Simulation summary

When a surface Hf atom (bonded to 4 O and 2 F, and to Cl of the adsorbate; 1.1 Å below the adsorbate-free surface's top heavy atom) beside intact adsorbed ZrCl4 on fluorinated monoclinic HfO2(001) with 7.6 × 10¹⁴ bridging F atoms/cm² (coverage 0.95 per nm²) is calculated with r²SCAN ΔSCF on r²SCAN+rVV10 geometries (remark: its lab check passed, but had no case like this; one of several forms of this termination; the surface is metastable, as it has a lower form; its calibration, in a metal, may not carry over; less sure for a transition metal in a compound), the core-level Hf 4f7/2 binding energy (from the vacuum level of the adsorbate-free surface, calibrated to one measured line) is 23.01 eV.